Calculated properties

* perovskite (SrTiO$_3$)_4 containing 1 substitutional Hf at Ti positions, (001) film at 0% biaxial strain, space group P1, pseudocubic axes a ≤ b, single domain at 0 K and fixed strain: GGA-PBEsol (remark: the same calculation in r2SCAN+rVV10 missed its lab check; for one orientation of the dopants; the cell is polar, so this may be a frozen ferroelectric's response; r2SCAN+rVV10 missed a lab check of how strain shifts anatase's soft mode; omits the quantum motion that keeps real SrTiO3 non-polar) induced out-of-plane polarisation at a field of 1 MV/cm, in the softer sense 5.24 μC cm⁻², dielectric energy storage density under 1 MV/cm perpendicular to the film for the softer field sign 2.80 J/cm³
* rutile phase of TiO$_2$, (111) film clamped to the lattice of SnO2, space group Cc, the ideal rutile cell's axes a ≤ b, single domain at 0 K and fixed strain: LDA (remark: the same calculation in r2SCAN+rVV10 missed its lab check; the cell is polar, so this may be a frozen ferroelectric's response; r2SCAN+rVV10 missed a lab check of how strain shifts anatase's soft mode; undoped rutile TiO2 comes out much too soft) induced out-of-plane polarisation at a field of 1 MV/cm, in the softer sense 15.87 μC cm⁻², dielectric energy storage density under 1 MV/cm perpendicular to the film for the softer field sign 8.46 J/cm³
* Al-doped rutile TiO$_2$ with 2 Al replacing Ti and 1 O vacancy per 16 formula units, lowest arrangement found, (101) film at -2% biaxial strain, space group P1, the ideal rutile cell's axes, single domain at 0 K and fixed strain: GGA-PBEsol (remark: the same calculation in r2SCAN+rVV10 missed its lab check; the rutile cell can't hold a distortion that may lower it; for one orientation of the dopants; the cell is polar, so this may be a frozen ferroelectric's response; r2SCAN+rVV10 missed a lab check of how strain shifts anatase's soft mode; undoped rutile TiO2 comes out much too soft) induced out-of-plane polarisation at a field of 1 MV/cm, in the softer sense 23.14 μC cm⁻², dielectric energy storage density under 1 MV/cm perpendicular to the film for the softer field sign 6.49 J/cm³
* rock-salt MgO with 4 Be for Mg in 16 formula units, one quasi-random cell, (111) film clamped to the lattice of VN, space group P1, pseudocubic axes a ≤ b ≤ c, single domain at 0 K and fixed strain: GGA-PBEsol (remark: not checked against measurements; for one orientation of the dopants; r2SCAN+rVV10 missed a lab check of how strain shifts anatase's soft mode; r2SCAN+rVV10 misses the rise in permittivity seen in real (Be,Mg)O films) induced out-of-plane polarisation at a field of 1 MV/cm, in the softer sense 0.86 μC cm⁻², dielectric energy storage density under 1 MV/cm perpendicular to the film for the softer field sign 0.43 J/cm³
* rocksalt MgO with 1 Mg replaced by Be in a supercell of 16 formula units, (001) film at +1% biaxial strain, space group Cm, pseudocubic axes a ≤ b, single domain at 0 K and fixed strain: LDA (remark: not checked against measurements; r2SCAN+rVV10 missed a lab check of how strain shifts anatase's soft mode; r2SCAN+rVV10 misses the rise in permittivity seen in real (Be,Mg)O films) induced out-of-plane polarisation at a field of 1 MV/cm, in the softer sense 0.74 μC cm⁻², dielectric energy storage density under 1 MV/cm perpendicular to the film for the softer field sign 0.37 J/cm³